| Formula | Space group | Functional | Calculated maximum gap around the Fermi energy [eV] | Calculated HOMO-LUMO gap [eV] |
|---|---|---|---|---|
| InScMgS4 | Imma | evGW0@PBEsol | 2.098 | 2.098 |